First-principles data

wurtzite Al0.67Sc0.33N(0001) thin-film capacitor with its top and bottom Mo(110) electrodes shorted together, 8 cation planes thick, ordered alloy with zigzag chains of the rarer cation, bcc Mo strained to fit the film, single domain, with Ga in place of all the outermost cations at its top interface, polarized away from the top interface, planes counted from the interface that the polarization points away from by r2SCAN+rVV10 (remark: not checked against measurements; an interface reacted) → out-of-plane polar displacement of cations relative to anions in cation layer 1 0.85 angstrom, out-of-plane polar displacement of cations relative to anions in cation layer 2 0.51 angstrom, out-of-plane polar displacement of cations relative to anions in cation layer 3 0.54 angstrom, out-of-plane polar displacement of cations relative to anions in cation layer 4 0.53 angstrom, out-of-plane polar displacement of cations relative to anions in cation layer 5 0.53 angstrom, out-of-plane polar displacement of cations relative to anions in cation layer 6 0.53 angstrom
short-circuited Ir/o-Hf0.5Zr0.5O2/Ir heterostructure (polar Pca2_1 phase, all layers (111)-oriented), 6 cation planes thick, ordered alloy, fcc Ir strained to fit the film, abrupt single-domain model, polarization counted from cubic fluorite, polarized from bottom to top, with one O vacancy just above cation plane 4 from the bottom (by its place in the cubic fluorite), on a site that is fourfold in the bulk, one per 45 Å², neutral cell, planes counted from the interface that the polarization points away from by r2SCAN+rVV10 (remark: not checked against measurements) → out-of-plane polar displacement of cations relative to anions in cation layer 1 0.10 angstrom, out-of-plane polar displacement of cations relative to anions in cation layer 2 0.16 angstrom, out-of-plane polar displacement of cations relative to anions in cation layer 3 0.15 angstrom, out-of-plane polar displacement of cations relative to anions in cation layer 4 0.16 angstrom, out-of-plane polar displacement of cations relative to anions in cation layer 5 0.22 angstrom, out-of-plane polar displacement of cations relative to anions in cation layer 6 0.29 angstrom